Computed values

Crystal  Space group  Theory  Remark  Result  experiment
hexagonal LiN3·H2O  P63/mcm  DFT (r2SCAN)  has imaginary modes  electronic permittivity 2.55; refractive index 1.60; birefringence 0.242; reflectance below the gap 0.053; electronic polarisability 5.42 Å³ per formula unit; highest polar longitudinal frequency 3575 cm-1  -
Y6IrO12  R-3  hybrid DFT (HSE06)  -  electronic permittivity 4.57; refractive index 2.14; birefringence 0.068; reflectance below the gap 0.132; electronic polarisability 33.2 Å³ per formula unit  -
tetragonal RbBa4Sb3O  I4/mcm  r²SCAN and r²SCAN+rVV10  -  electronic permittivity 6.93; ionic permittivity 7.67; refractive index 2.63; birefringence 0.037; reflectance below the gap 0.202; electronic polarisability 52.3 Å³ per formula unit  -
trigonal RbInMo2O8  P-3m1  DFT (r2SCAN)  has imaginary modes  electronic permittivity 2.88; ionic permittivity 3.28; refractive index 1.70; birefringence 0.055; reflectance below the gap 0.067; electronic polarisability 20.7 Å³ per formula unit  -
orthorhombic CaCuScTeSe2  Cmcm  DFT (r2SCAN)  -  electronic permittivity 8.59; ionic permittivity 11.9; refractive index 2.93; birefringence 0.456; reflectance below the gap 0.241; electronic polarisability 24.5 Å³ per formula unit  -
thortveitite-type Sc2Ge2O7  -  hybrid DFT (HSE06)  -  electronic permittivity 3.36; refractive index 1.83; birefringence 0.042; reflectance below the gap 0.087; electronic polarisability 14.4 Å³ per formula unit  refractive index 1.847
tetragonal CaCu2SnS4  I-42m  DFT (r2SCAN)  -  electronic permittivity 7.09; ionic permittivity 2.74; refractive index 2.66; birefringence 0.068; reflectance below the gap 0.206; electronic polarisability 28.4 Å³ per formula unit  -
orthorhombic Lu2WO6  P212121  hybrid DFT (HSE06)  -  electronic permittivity 4.16; refractive index 2.04; birefringence 0.029; reflectance below the gap 0.117; electronic polarisability 13.7 Å³ per formula unit  -